Task: estimate the r2SCAN result for UAgCsTeS2 (space group Cmcm).
Answer: density 5.68 g cm⁻³, signed distance to the hull of all other phases (positive above) 38 meV per atom and cohesive energy Ec 4.14 eV atom⁻¹

Task: estimate the r2SCAN result for Na12B3N7 (space group P1).
Answer: magnetic moment 0.00 μB per atom

Q: What does r2SCAN give for Ni3Mn2La(201) surface (space group Cmmm)?
A: The work function is 3.56 eV.

Q: What does QSGW with the vertex give for IrSiP (space group Pmn2_1)?
A: The QP energy gap at the vertex-corrected QSGW level is 0.14 eV and the lowest direct QP bandgap (QSGW incl. vertex correction) is 0.73 eV.

Q: What does r2SCAN+rVV10 give for SnGa2MgAs4(110) surface (space group I-42m)?
A: The specific surface energy is 0.78 J/m^2.

Q: What does r2SCAN+rVV10, against HSE06's band edges give for interstitial H in Cu2BeGeS4 (space group I-42m)?
A: The donor level below the CBM is 0.57 eV, the defect acceptor level above the valence band edge is 0.98 eV, the energy separation between the deepest defect level and the nearest band edge is 0.57 eV and the H⁺ interstitial formation energy at the valence band edge is 1.19 eV.

Q: What does r2SCAN give for brownmillerite barium indate?
A: The magnetic moment is 0.00 μB per atom.

Q: What does r2SCAN+rVV10 give for KNb2W13Bi2 (space group P4/nmm) (no spin)?
A: The formation energy per atom is 0.01 eV atom⁻¹.